Task: estimate the r²SCAN result for In3O4 in R-3m.
Answer: formation enthalpy -1.6 eV/atom

Q: What does r2SCAN+rVV10 give for MgAu2S2 in P4_12_12?
A: The formation enthalpy is -0.7 eV/atom.

Task: estimate the r²SCAN result for BaWCu2 in P-3.
Answer: formation enthalpy 0.1 eV/atom

Task: estimate the r²SCAN result for MnNi4Be2Ga in P4/mmm.
Answer: max. atomic moment 3.60 Bohr magnetons, saturation magnetisation μ_0M_s 0.00 T, magnitude of the spin polarization at the Fermi level 0.00 % and magnetic energy difference ΔE = E_other − E_FM (lowest-energy other order) -186 meV per magnetic atom

Q: What does r²SCAN give for ThGaSi in P6/mmm?
A: The total magnetic moment per atom is 0.0 μB/atom.

Q: What does r2SCAN+rVV10 give for GeV2O7 in P2_1/c?
A: The mean atomic volume is 10 Å³ per atom.

Task: estimate the HSE result for ordered BaTe0.2S0.8 in I4/m.
Answer: calculated E_g^dir 2.71 eV

Q: What does r2SCAN+rVV10 give for RhVS4 in Pc?
A: The total magnetic moment per atom is 0.0 μB/atom.

Task: estimate the r²SCAN result for CuAuGa2Al2 in P4mm (remark: with spin-orbit coupling).
Answer: energy above the convex hull of competing phases 44 meV atom⁻¹

Q: What does GGA-PBEsol give for V4AlC4 in I4/m?
A: The total magnetic moment per atom is 0.0 μB/atom.

Task: estimate the r²SCAN result for Zn3Be2O5 in P2_1.
Answer: calculated bandgap 3.0 eV

Task: estimate the r²SCAN result for the (110) surface of MnCoB in Pnma.
Answer: surface energy σ 2.7 J/m2

Q: What does r²SCAN give for Pa3Si in Pm-3n (remark: the magnetic order is undecided)?
A: The max. atomic moment is 0.84 Bohr magnetons, the saturation magnetisation μ_0M_s is 0.48 T, the magnitude of the spin polarization at the Fermi level is 23 % and the magnetic energy difference ΔE = E_other − E_FM (lowest-energy other order) is 3 meV per magnetic atom.

Task: estimate the r²SCAN result for BaMn3RuF11 in P6_3 (remark: the magnetic order is undecided).
Answer: total magnetic moment per atom 0.2 μB/atom

Q: What does r2SCAN+U give for CuMn(CO3)2 in P2/c?
A: The total magnetic moment per atom is 0.0 μB/atom.

Task: estimate the r²SCAN result for scandium(III) fluoride in P222_1.
Answer: crystal density 3.44 g/cm^3, energy above the convex hull of competing phases 41 meV atom⁻¹ and cohesion energy 5.88 eV/atom
Experimentally, ScF3 (Pm-3m) has a cohesive energy of 5.86 eV per atom (heats of formation). Experimentally, ScF3 (rhombohedral) has a density of 2.5 g/cm³.

Task: estimate the r²SCAN result for the (113) surface of Mn5FeGe2 in P-4m2.
Answer: surface energy σ 1.5 J/m2

Task: estimate the r²SCAN result for Sr3SnOS4 in P6_3/mmc.
Answer: formation enthalpy -1.8 eV/atom

Q: What does r2SCAN+rVV10 give for ordered Sb2Se2.5S0.5 in P2_1/m?
A: The calculated bandgap is 1.0 eV.

Task: estimate the r2SCAN+rVV10 result for Mg2TeSe in P-4m2.
Answer: total magnetic moment per atom 0.0 μB/atom

Q: What does r2SCAN+DMFT at 600 K with a fixed double counting give for W7Mo in Im-3m?
A: The magnetic-ion PDOS normalized to the total DOS at the poorer DMFT gap edge (0 when the gap is absent or determined by a wide band) is 0.00 %.

Q: What does r2SCAN+rVV10 give for Ac4AgGeP3 in R3m?
A: The shear modulus is 33 GPa and the elastic modulus (E) is 86 GPa.

Task: estimate the r2SCAN+rVV10 result for LiYZrON2 in R3m.
Answer: formation enthalpy -2.2 eV/atom

Task: estimate the GGA-PBEsol result for Nb4Fe2Ge in P6/mmm.
Answer: total magnetic moment per atom 0.0 μB/atom

Task: estimate the r²SCAN result for ZnInHfN3 in P21.
Answer: crystal density 7.86 g/cm^3, energy above the convex hull of competing phases 56 meV atom⁻¹ and cohesion energy 4.86 eV/atom

Task: estimate the r²SCAN result for ThCr2Si2-type BaCo2As2 in I4/mmm.
Answer: mean atomic volume 20 Å³ per atom

Q: What does HSE give for KTl2ScF6 in Fm-3m?
A: The calculated E_g^dir is 5.99 eV.

Task: estimate the r2SCAN+U result for PbFe2TeO6 in Cmc2_1.
Answer: formation enthalpy -1.4 eV/atom

Q: What does r2SCAN+rVV10 give for FeAlSb in Ima2?
A: The formation enthalpy is 0.0 eV/atom.

Q: What does r2SCAN+rVV10 give for Cu2Sn2O5 in P4/mmm?
A: The total magnetic moment per atom is 0.0 μB/atom.

Task: estimate the r²SCAN result for Ti3VN4 in Cmmm.
Answer: max. atomic moment 1.44 Bohr magnetons, saturation magnetisation μ_0M_s 0.00 T, magnitude of the spin polarization at the Fermi level 0.00 % and magnetic energy difference ΔE = E_other − E_FM (lowest-energy other order) -79 meV per magnetic atom

Task: estimate the r²SCAN result for MnCo2AlGe2 in P-3m1.
Answer: formation enthalpy -0.1 eV/atom